DFT results

[r2SCAN+rVV10] film of CuAl(11-2) on hexagonal MoS2(0001) (remark: this method failed a lab check: work of separation): work of interfacial separation = 0.683 J/m^2
[r2SCAN+rVV10] film of AlNbO4(001) on InGaAs2(001) [zincblende (100)]: work of interfacial separation = 0.478 J/m^2, closest atomic contact across the interface = 2.02 angstrom, interface dipole potential step ΔV = -0.766 eV
[r2SCAN+rVV10] film of Bi2O3(010) on GeSb2Te4(0001): work of interfacial separation = 0.274 J/m^2, closest atomic contact across the interface = 3.09 angstrom, interface dipole potential step ΔV = -0.200 eV
[r2SCAN+rVV10] film of InSiTe3(0001) on hexagonal MoTe2(0001): work of interfacial separation = 0.266 J/m^2, closest atomic contact across the interface = 3.83 angstrom, interface dipole potential step ΔV = 0.0154 eV
[r2SCAN+rVV10 with HSE06 band edges] BiOI(001) deposited on BiOCl(001): valence band offset Ev(BiOI) − Ev(BiOCl) = 1.14 eV, conduction band offset Ec(BiOI) − Ec(BiOCl) = -0.210 eV
[r²SCAN] In3 Mg5 (space group No. 69): Wad on MgO(001) (r2SCAN) = 0.28 J/m^2, interface energy with MgO(001) (r2SCAN) = 1.35 J/m^2, r2SCAN ratio of work of adhesion on MgO(001) to work of cohesion = 0.26
[r2SCAN+rVV10] Fm-3m Al(110) on I41/a SrAu2O4(110): closest atomic contact across the interface = 1.75 angstrom, interface dipole potential step ΔV = -0.695 eV
[r2SCAN+rVV10 with HSE06 band edges] SrHfO3(001) deposited on P(010): valence band offset Ev(SrHfO3) − Ev(P) = -2.79 eV, conduction band offset Ec(SrHfO3) − Ec(P) = 2.56 eV